Simulation summary

formula, space group, system, method, remark, result
TaW, "P4/nmm, #129", "SL with (m, n) = (4, 4)", WC, -, density of states N(E) averaged over approximately EF ± 0.4 eV 0.654 states/eV per atom
IrRhAl2, "P4/mmm, #123", -, r²SCAN, doubtful, density of states N(E) averaged over approximately EF ± 0.4 eV 0.252 states/eV per atom
Pt3Al, I4/mcm, on the lattice of Pt3Ga, LDA, -, density of states N(E) averaged over approximately EF ± 0.4 eV 0.529 states/eV per atom
indium (In), "Cmce, #64", -, LDA, -, density of states N(E) averaged over approximately EF ± 0.4 eV 0.301 states/eV per atom
CsCl-type CdAg, -, -, LDA, -, density of states N(E) averaged over approximately EF ± 0.4 eV 0.247 states/eV per atom
AuCd, "Pmma, #51", keeping the MgCd lattice, AM05, -, density of states N(E) averaged over approximately EF ± 0.4 eV 0.305 states/eV per atom
La3YS4, Pm-3m, -, PBEsol, -, density of states N(E) averaged over approximately EF ± 0.4 eV 0.512 states/eV per atom; G_Hill 44.54 GPa; E_VRH 115.2 GPa; ω_max(Γ) of the simulation cell 284.4 1/cm; LaS–YS mixing energy (Fm-3m endmembers as reference) 33.05 meV atom⁻¹; Poisson's ratio (Hill) 0.293
ordered Ta0.25Nb0.75C, "Pm-3m, #221", -, PBEsol, doubtful, density of states N(E) averaged over approximately EF ± 0.4 eV 0.343 states/eV per atom
Sc2TiB6, "R-3m, #166", -, PBEsol, -, density of states N(E) averaged over approximately EF ± 0.4 eV 0.270 states/eV per atom; G_Hill 225.0 GPa; E_VRH 503.2 GPa; ω_max(Γ) of the simulation cell 831.6 1/cm; TiB2–ScB2 mixing energy (P6/mmm endmembers as reference) 17.45 meV atom⁻¹; Poisson's ratio (Hill) 0.118
CsCl-type MgRh, Pm-3m, -, PBEsol, -, density of states N(E) averaged over approximately EF ± 0.4 eV 0.816 states/eV per atom; G_Hill 65.41 GPa; E_VRH 167.9 GPa; C11 190.3 GPa; C12 99.08 GPa; C44 83.30 GPa
rock-salt LaS, Fm-3m, -, PBEsol, -, density of states N(E) averaged over approximately EF ± 0.4 eV 0.526 states/eV per atom
Sc2CuAu, P4/mmm, -, AM05, -, density of states N(E) averaged over approximately EF ± 0.4 eV 0.806 states/eV per atom